Compound & Case & Theory & Bader charge of In (ground state) [e] & Change in the Bader charge of In (from the perfect crystal) [e] \\
\hline
bixbyite In$_2$O$_3$ & tin substitutional on indium neighboring an oxygen interstitial, charge -1, on the In site with 6 O at 2.13 to 2.23 Å, atom: In with 7 O at 2.15 to 2.52 Å, 2.2 Å from the defect & r2SCAN & 1.96 & 0.03 \\